Simulation summary

formula	symmetry	system	theory	remark	result
Si2N2O	Cmc2_1	Ge interstitial defect, in the lowest-lying minimum on its diffusion path	HSE06 hybrid DFT	not checked against measurements	lowest diagonal component of the elastic dipole tensor in its principal axes, for charge state +2 and a Fermi level at the valence band edge (positive if it swells the crystal) -3.9 eV; intermediate principal value of the elastic dipole tensor (positive = expansive) for charge state +2, Fermi level at the VBM -1.7 eV; P_max(q = +2, EF = E_VBM), largest eigenvalue of the elastic dipole tensor (positive = expansion) 3.9 eV
alpha-Al2O3	R-3c	Ge on Al's site next to interstitial H, in its lowest form at each charge	HSE06 hybrid DFT	not checked against measurements	V_rel (q = -2, EF = VBM) 18.7 Å3; ΔV_rel (q = -2, EF = EC) 2.2 Å3; ∂E^f/∂ε_biax, (001) plane, tensile ε > 0, q = -2, EF = VBM -692 meV/%; slope of defect formation energy vs. tensile strain, uniaxial stress along [100], charge -2, Fermi level at the valence band edge -243 meV/%
amorphous In-Ga-Zn oxide (In:Ga:Zn = 3:1:2)	-	In atom (bonded to 5 O; 2.87 Å from the defect) at an O vacancy holding one H (charge +1; as H on metal; the missing O was bonded to 2 In and 2 Zn; nearest metals Zn at 1.8 Å, In at 2.1 Å, In at 2.5 Å, Zn at 2.6 Å and In at 3.1 Å)	LAK on r2SCAN geometries	such values missed their lab check, which had only other elements; a learned potential made the glass	C_Q(¹¹⁵In) -317 MHz
the gas-phase dissociation ZnEt(NHMe)⁺ → Zn(NHMe) + C2H5⁺	-	-	ωB97M-V//ωB97X-D3(BJ)	not checked against measurements	energy of dissociation at 0 K 3.21 eV